Calculated properties

1. TlGdBeF6 [P21/m]: r²SCAN shifted to the HSE06 gap direct optical absorption onset E_onset at 1 μm⁻¹ 7.00 eV, calculated onset energy in excess of the band gap E_g 0.26 eV, direct optical absorption onset E_onset at 10 μm⁻¹ 7.61 eV, α_direct at λ = 589 nm 0.00 per μm, η_max of an ideal 0.5 μm thick solar cell (direct transitions only) 0.0 %
2. SrHCl [P4/nmm]: r²SCAN shifted to the HSE06 gap direct optical absorption onset E_onset at 1 μm⁻¹ 5.12 eV, calculated onset energy in excess of the band gap E_g 0.05 eV, direct optical absorption onset E_onset at 10 μm⁻¹ 6.20 eV, α_direct at λ = 589 nm 0.00 per μm, η_max of an ideal 0.5 μm thick solar cell (direct transitions only) 0.0 %
3. CdCrF5 (cadmium chromium fluoride) [C2/c]: r²SCAN+U shifted to the HSE06 gap direct optical absorption onset E_onset at 1 μm⁻¹ 5.83 eV, calculated onset energy in excess of the band gap E_g 0.72 eV, direct optical absorption onset E_onset at 10 μm⁻¹ 7.53 eV, α_direct at λ = 589 nm 0.00 per μm, η_max of an ideal 0.5 μm thick solar cell (direct transitions only) 0.0 %
4. C12H12ClNO3 [P-1]: r²SCAN+rVV10 shifted to the HSE06 gap direct optical absorption onset E_onset at 1 μm⁻¹ 3.51 eV, calculated onset energy in excess of the band gap E_g 0.00 eV, direct optical absorption onset E_onset at 10 μm⁻¹ 3.53 eV, α_direct at λ = 589 nm 0.00 per μm, η_max of an ideal 0.5 μm thick solar cell (direct transitions only) 1.2 %